Calculated properties

triclinic Pb₃WO₆ (P1) / r²SCAN / magnetic moment per atom: 0.00 μB per atom
RbMnCrSe2 (Cccm) / r²SCAN / formation enthalpy: -0.99 eV per atom